Calculated properties

HSE06 gives the Co1 La1 N3(100) surface [P-1] (film thickness 16.2 Å) a calculated band gap of 1.6 eV.